DFT results

r2SCAN+rVV10 run on methylated amorphous SiO2 with 2.8 Si-CH3/nm² and 1.4 OH/nm² (model of SiOCH), reaction O-H* + Si2Cl6 → O-Si(SiCl3)Cl2* + HCl at a full inhibitor layer of (dimethylamino)trimethylsilane (bound by SiMe3(NMe2) + H* → SiC3H9* + C2H7N; 0.7 per nm²), 1.45 nm² cell (remark: one patch of a glass that a learned potential made; the slab may have a lower form) finished: TS bond length of the reacting H–Cl pair = 1.79 Å, TS bond length of the reacting Si–O pair = 1.78 Å, TS bond length of the reacting O–H pair = 1.05 Å, TS bond length of the reacting Si–Cl pair = 2.59 Å
ωB97M-V/SMD//B3LYP-D4 run on first transition state in the aqueous cleavage of the Ge-N bond of Ge(OH)3-NHGeH3 (a cluster model of germanium oxynitride) by HCl, 3 further explicit waters, etchant at 1 mol/L, its parts already together, associative path; at this point: Ge-Cl forms finished: Wiberg bond index (WBI) for the Ge-N bond to the departing group = 0.61, intrinsic atomic orbital (IAO) charge on the Ge center = 1.67 e, IAO charge q(N) of the leaving atom = -0.86 e, Wiberg index for the partially formed Ge-Cl bond = 0.23
r2SCAN on HSE06 geometries run on alpha-Al2O3 [R-3c], vacancy of O next to a vacancy of O, charge -1, spin 1/2, about Ci symmetry, nucleus: Al with 5 O at 1.88 to 1.98 Å, 2.86 Å from the atom with the most spin, mean of 2 alike finished: spin density integrated over the atom's Voronoi cell = 0.021 electrons
ωB97X-D3(BJ) run on gaseous ZrCl4(thf), name: tetrachloro(tetrahydrofuran)zirconium finished: Hirshfeld charge q(Zr) = 0.56 e, lowest Cl Hirshfeld atomic charge = -0.21 e, most positive Hirshfeld charge on a single Cl atom = -0.19 e, Hirshfeld charge on the tetrahydrofuran ligand = 0.25 e
r2SCAN+rVV10 run on mono-H-terminated Si(111), one H per top-layer Si, etch step (*Si)SiF3 + H2O(g) → *SiH + SiF3(OH)(g) (H2O breaking the last Si-Si back bond), 1.15 nm² cell finished: Si-O separation at the saddle point (bond formed in the reaction) = 1.74 Å, Si-H separation at the saddle point (bond formed in the reaction) = 1.94 Å, O-H separation at the saddle point (bond broken in the reaction) = 1.13 Å, Si-Si distance at the transition state, a bond that the reaction breaks = 2.88 Å, lower-bound estimate of the imaginary harmonic frequency at the transition state = 928 cm-1
r2SCAN run on monoclinic ZrO2 [P21/c], Ru on Zr's site, net spin 3 μB at charge +1 and 2 μB at charge 0 (remark: the host also self-traps holes; such values missed their lab check) finished: luminescence band width at 0 K for capture of a hole by the defect with charge 0 = 0.47 eV
ωB97X-D3(BJ) run on gaseous NbO2Br⁻, doublet, anion of: bromodioxoniobium finished: Nb–O distance (center to ligand) = 1.742 Å, internuclear separation R(Nb–Br) = 2.566 Å, Br–Nb–O valence angle = 120 °, θ(O–Nb–O) = 112 °
r2SCAN run on H_O (one H on an O site) in amorphous Ga2O3, 24 sampled sites that can trap electrons, Fermi level at the conduction band minimum (remark: a learned potential made the glass; not checked against measurements) finished: proportion of sites with equilibrium charge state +1 = 88 %, proportion of sites with equilibrium charge state -1 = 12 %
r2SCAN+rVV10 run on OH-covered Cu2O(100) (5.6 bridging OH per nm²), a model for native Cu oxide, reaction Hf(NMe2)4 → Hf(NMe2)3* + NMe2* (Hf(NMe2)4 = tetrakis(dimethylamido)hafnium) at a full inhibitor layer of acetic acid (bound by AcOH + OH* → C2H3O2* + H2O; 5.6 per nm²), 1.43 nm² cell (remark: not checked against measurements; a surface atom is drawn up, over an unknown barrier; from a constrained structure, not a true saddle; its electronic state is in doubt) finished: ΔE_TS (vs. separated reactants) = 1.19 eV, energy barrier with respect to the adsorbed state = 1.78 eV
rev-vdW-DF2 run on reaction MoCp2* + H* → Mo(Cp)* + CpH* on Mo/Si-terminated tetragonal MoSi2(110) (remark: the saddle is only one stage's, and another may be higher; DFT didn't follow the whole path) finished: Mo-C bond length in the transition state (breaking bond) = 2.88 Å, length of the forming C-H bond in the transition state = 1.19 Å, imaginary frequency of the transition state (magnitude, rigid slab) = 47 cm-1, Bader charge on the adsorbate in the transition state (net) = -0.01 e, ΔZPE‡ (forward) = 0.11 eV
transition-state theory with Eckart tunneling on PW6B95-D3(BJ)//ωB97X-D3(BJ) run on gas-phase oxidative addition IrCp(CO) + CH4 → IrH(CH3)Cp(CO) (remark: the same calculation in ωB97M-V missed its lab check on rates; needs a change of spin, so may be far slower; may be far slower at low pressure; a path in another spin may be far faster; strong spin-orbit coupling is left out) finished: log10 k_HPL (triplet pathway, T = 100 °C, k in cm³/molecule/s) = -32.6, log10 k_HPL (triplet pathway, T = 200 °C, k in cm³/molecule/s) = -28.3, log10 k_HPL (triplet pathway, T = 300 °C, k in cm³/molecule/s) = -25.4, log10 k_HPL (triplet pathway, T = 400 °C, k in cm³/molecule/s) = -23.3
transition-state theory on rev-vdW-DF2//r2SCAN+rVV10 run on bare Cu(111), reaction [C6H4S]H* + RuO4 → [C6H4S]ORuO2(OH)* at a full inhibitor layer of benzenethiol (bound by PhSH → C6H5S* + ½ H2; 5.4 per nm²), 1.48 nm² cell, gas at 10 Pa (remark: not checked against measurements; the adsorbed precursor is ionized, so this holds only at about one per cell; with estimated vibrations) finished: Arrhenius activation energy for reaction from the adsorbed state (250 °C) = 0.85 eV, log10 of the rate constant from the adsorbed state in s⁻¹ at 250 °C = 3.4
rev-vdW-DF2 with HSE06 band edges run on B-Ta2O5, lithium interstitial defect, with the pure elements as reservoirs (remark: a lower state may be missing; not checked against measurements) finished: E_form (E_F at midgap) = -3.18 eV, favored charge state for the Fermi level at the gap center = 1 e
r2SCAN+rVV10//rev-vdW-DF2 run on cyclo-CH2CH2CH2CH2CH2CH2CH2CH2 adsorbed on Rh(211) (remark: the same calculation in rev-vdW-DF2 missed its lab check on binding energies; the slab's lower magnetic state isn't used) finished: adsorption Gibbs free energy ΔG_ads(T, p) at T = 200 °C and p = 10 Pa, harmonic approximation = -0.08 eV, adsorption Gibbs free energy ΔG_ads(T, p) at T = 300 °C and p = 10 Pa, harmonic approximation = 0.18 eV, adsorption Gibbs free energy ΔG_ads(T, p) at T = 400 °C and p = 10 Pa, harmonic approximation = 0.43 eV
optB86b-vdW run on bilayer of α-In2Se3-type Ga2S3 (fourfold side down) in AbBcA CbBaC stacking, sites lettered from the bottom, anions in capitals (remark: not checked against measurements) finished: out-of-plane potential difference (top minus bottom, in vacuum) = -2813.5 mV, interlayer C-mode frequency (rigid-layer approximation) = 15.7 cm-1, layer-breathing mode (LBM) frequency for rigid layers = 28.7 cm-1
r2SCAN+rVV10 run on clean Ru(0001), reaction TiBr4 → TiBr3* + Br*, 1.01 nm² cell (remark: other bonds change too) finished: d_TS(Ti–Br) of the bond cleaved in the reaction = 3.11 Å, minimum possible magnitude of the transition state's imaginary frequency = 56 cm-1, ZPE contribution to the energy of the transition state measured from the separated reactants = -0.01 eV